DFT results

At the MS2 level, a sheet of 1T-tin diselenide (thickness of 2 layers) shows a hole mass (harmonic mean over directions) of 0.347 m_e.
At the PBE+D3(BJ) level, a sheet of In2TeSe (space group R3m) (thickness of 2 layers) shows a hole mass (harmonic mean over directions) of 1.633 m_e.
At the PBEsol level, CdMgZn2S2Se2 (space group P2) shows a hole mass (harmonic mean over directions) of 0.350 m_e, a shear modulus (Hill average) of 22.10 GPa, a Young's modulus (Hill average) of 59.28 GPa, a highest zone-centre vibration of the computed cell of 338.6 cm⁻¹, an energy of mixing from CdZn3S2Se2 and CdMg3S2Se2 in the Cmm2 structure of 5.419 meV/atom and a Poisson's ratio (Hill average) of 0.342.
At the PBE+D3(BJ) level, In2PAs (space group I-42d) shows a hole mass (harmonic mean over directions) of 0.065 m_e.
At the PBEsol level, Ca3As2O8 (space group R-3m) (remark: doubtful) shows a hole mass (harmonic mean over directions) of 2.187 m_e.
According to PBE+D3(BJ), a sheet of WMoSe4 (space group Pmmn) (1-layer slab) has a hole mass (harmonic mean over directions) of 0.550 m_e.
At the RPBE level, K2As2SnS6 (space group P-3) shows a hole mass (harmonic mean over directions) of 1.163 m_e.
According to PBE+D3(BJ), a sheet of HfPtS2Se2 (space group Pm) (2 layers) (remark: doubtful: the gap is so narrow that the bands may be inverted) has a hole mass (harmonic mean over directions) of 0.324 m_e.
According to r2SCAN, LuScY2O6 (space group Cm) (remark: doubtful) has a hole mass (harmonic mean over directions) of 1.410 m_e.
At the vdW-DF-C09 level, a sheet of ε-molybdenum trioxide (thickness of 2 layers) shows a hole mass (harmonic mean over directions) of 1.151 m_e.
At the PBE level, Pb3SSeTe (space group P3m1) (remark: doubtful) shows a hole mass (harmonic mean over directions) of 0.138 m_e.
According to LDA, Ba3SrSc2Nb2O12 (space group P4mm) (remark: doubtful) has a hole mass (harmonic mean over directions) of 1.597 m_e.